HISS predicts that a V_S–Cl pair near the amorphous HfO2/1L WS2 heterointerface (1.5 Å from interface 1, on the WS2 monolayer side) (remark: one site in one model; a metastable level in HSE06; includes a wider rearrangement of the stack; its depth differs with its charge; the same calculation in HSE06 missed its lab check) has a (0/-1) charge transition level above the VBM of monolayer WS2 of 1.48 eV.